Task: estimate the HSE result for Al incorporated in place of trivalent Si (bonded to three C) near the interface between SiO2 and basal-plane 4H-SiC (d = 0.8 Å into 4H-SiC, interface 1: SiO2/Si-face 4H-SiC(0001)) (remark: one site in one model; this method missed its lab check).
Answer: isotropic 27Al hyperfine splitting constant of the atom bearing the most spin density, in the -1 charge state 692.7 MHz

Q: What does HSE give for an oxygen vacancy with H added, close to the interface between Al2O3 and As-terminated In0.5Ga0.5As(001) (2.8 Å into amorphous Al2O3 from interface 1, the upper As-terminated In0.5Ga0.5As(001) face against Al2O3) (remark: one site in one model; this method missed its lab check)?
A: The isotropic 27Al hyperfine splitting constant of the atom bearing the most spin density, in the 0 charge state is 760.6 MHz.